Computed values

Crystal	Symmetry	Case	Functional	Result
BiCa2F	P21/c	interstitial Bi (Bi_i)	r²SCAN+rVV10 with HSE06 band edges	number of unpaired electrons (q = +2) 1; number of unpaired electrons (q = +1) 0.00; number of unpaired electrons (q = 0) 1; number of unpaired electrons (q = -1) 0.00
rutile tin(IV) oxide	P42/mnm	N–Al complex (NO–AlSn)	HSE06 hybrid DFT	metastable (+1/+2) level relative to the valence band maximum 1.76 eV; metastable (+1/+2) level's depth below the conduction band minimum 1.08 eV
AuEr	Pm-3m	(1 0 0) slab, terminated by half a layer of Au, with Er beneath	r2SCAN meta-GGA	average surface stress (f_xx + f_yy)/2 (positive in tension) 0.4 N/m
wurtzite aluminium nitride	-	S–Be complex (SN–BeAl)	r2SCAN meta-GGA	minimum energy found with respect to the nearest pair for charge 0 and defect–defect distance 3.08 Å 1.02 eV; minimum energy found with respect to the nearest pair for charge 0 and defect–defect distance 3.64 Å 1.03 eV; minimum energy found with respect to the nearest pair for charge 0 and defect–defect distance 4.37 Å 0.95 eV